{"formula": "PbCdS2", "sg": "R-3m", "xc": "DFT-PBEsol", "directional harmonic mean hole mass ⟨1/m_h*⟩⁻¹ [m_0]": 0.484}
{"formula": "MoWS4", "sg": "P-6m2", "case": "-2% biaxial strain in the (0001) plane", "xc": "DFT (LDA)", "energy relative to the unstrained structure [meV per atom]": 14.13, "average in-plane stress (tensile positive) [GPa]": -6.614}
{"formula": "hexagonal barium titanium oxide", "case": "strained +6.75% in shear between [0001] and [1-100]", "xc": "vdW-DF-C09", "calculated direct band gap [eV]": 1.760, "expt.": "unstrained BaTiO3 (tetragonal, P4mm): smallest direct gap = 3.13 eV (single crystal, 298 K, from k^2 extrapolation, optical absorption edge)"}
{"formula": "In2PN", "sg": "No. 115", "xc": "LAK", "formation energy [eV per atom]": -0.17}